Compound & Space group & System & Method & Result \\
\hline
rhombohedral CaNi₂RuO₆ & R3 & - & r2SCAN meta-GGA & largest spin moment on one atom 1.687 μB \\
rhombohedral BaRhPd₂Ga₄ & R3̄m & neutral Ga vacancy (13-fold site), 32-atom cell & r2SCAN+SOC & density of states within about 0.4 eV of the Fermi level 0.424 states/eV per atom \\
tetragonal Co₄CuAl₅ & P4/mmm & - & HSE12s & theoretical band gap 0.00 eV \\
orthorhombic In₃Al₂As₃Sb₂ & Imm2 & - & DFT (PBEsol) & volume 28.4 Å³/atom \\